Computed values

| Crystal | Space group | Case | Functional | Remark | Result | lab value |
|---|---|---|---|---|---|---|
| Be8 Ca1 N6 | C2/m | V_{N} (q = 0), nitrogen chemical potential at its upper limit | r2SCAN | - | energy of formation 5.42 eV | - |
| GeSBrCl | Pna21 | (010) surface | r2SCAN | - | surface energy per unit area 0.03 J m-2 | - |
| LiTcO2F4 | P-421m | - | HSE06 | - | computed direct gap Eg^dir 4.23 eV | - |
| Cd1 Hg2 S1 Se2 (100) surface | Cmc2_1 | - | r2SCAN+rVV10 | - | semilocal EA 5.53 eV; ionization potential (semilocal DFT) 5.65 eV | - |
| Co2 Hf3 Sc1 | Fd-3m | - | BEEF-vdW | - | formation energy from the elements -0.23 eV/atom | - |
| WSi2 | Fddd | - | r2SCAN | - | modulus of rigidity (G) 193 GPa; Young's modulus E 455 GPa | WSi2 (I4/mmm): shear modulus = 204 GPa, Young's modulus = 468 GPa |
| Ca2 Fe1 O6 Sc1 | P2_1/c | - | r2SCAN+U | - | modulus of rigidity (G) 92 GPa; Young's modulus E 232 GPa | - |
| Hf29 N18 O32 Ti1 | Cm | - | r2SCAN | - | mean atomic volume 13.9 Å³/atom | - |
| Ni2 Y3 (20-3) surface | C2/m | - | r2SCAN | - | surface energy per unit area 0.95 J m-2 | - |
| Cu2 Nd3 O28 P1 S3 Te4 Ti1 | P1 | - | r2SCAN+U | 4f moments left out | magnetic moment 0.00 μ_B/atom | - |
| Ni12 Si1 Zn3 | Im-3m | - | r2SCAN | - | computed VBM–CBM gap 0.00 eV | - |
| Ca7 O32 Ra1 W8 | P1 | - | r2SCANh | - | computed VBM–CBM gap 5.58 eV | - |
| Al2 La1 O6 Y1 (001) surface | Pmc2_1 | - | r2SCAN | - | surface energy per unit area 1.64 J m-2 | - |
| O4 Sn2 Ti1 | P4_2/mbc | - | r2SCAN | - | calculated density 5.37 g cm⁻³; energy relative to competing phases 18 meV atom⁻¹; E_coh 5.40 eV/atom | - |
| NaCa3AlAs2Se2 | C2/c | (10-3) surface | r2SCAN+rVV10 | - | surface energy per unit area 0.55 J m-2 | - |
| MgHgIn4Se8 | R3m | - | r2SCAN+rVV10 | - | formation energy from the elements -0.73 eV/atom | - |
| Tc1 Zr1 | Pm-3m | - | r2SCAN | - | bulk modulus B 183 GPa | - |
| As1 Ga4 P1 S3 | Pca2_1 | - | r2SCAN+rVV10 | - | computed VBM–CBM gap 2.37 eV | - |
| Al1 O32 Ti15 | Amm2 | - | r2SCAN+U | the magnetic order is undecided | magnetic moment 0.02 μ_B/atom | - |
| Bi6 La1 S12 Sb1 | P2_1/m | - | r2SCAN+rVV10 | - | formation energy from the elements -0.69 eV/atom | - |
| Ba4 In1 O12 Ta2 Tl1 | P4/m | V_{O} | the study of a defect in HSE06 (with r2SCAN's lattice and size correction) | - | depth of the defect donor level from the conduction band edge (HSE06 hybrid functional) 1.71 eV; ΔE between deepest V_anion level and nearest band edge (HSE06) 1.71 eV | - |
| NaAgAl2(CO3)2(OH)4 (10-1) surface | C2/m | - | r2SCAN | may be polar | surface energy per unit area 0.63 J m-2 | - |
| Al2 Ge2 O8 Sr1 | P-3 | - | an estimate of Ce³⁺'s light (r2SCAN+U ΔSCF and a learned potential's force constants) | - | estimated ΔE_Stokes(Ce³⁺) 0.14 eV; est. emission FWHM per band (Ce³⁺ doublet, 300 K) 150 meV | - |
| Br14 H8 N2 S20 Th1 W6 (-111) surface | P-1 | - | r2SCAN+rVV10 | about 0.7 eV more on a face of like energy | semilocal EA 3.08 eV; ionization potential (semilocal DFT) 5.43 eV | - |